Task: estimate the DFT-r2SCAN result for the (331) surface of Pd (Fm-3m).
Answer: specific surface energy 1.8 J/m^2
When Pd (fcc, Fm-3m) is measured, the mean surface energy is 2.1 J/m².

Q: What does DFT-r2SCAN give for the (110) surface of Sr2La8SnSi5O26 (P1)?
A: The specific surface energy is 1.1 J/m^2.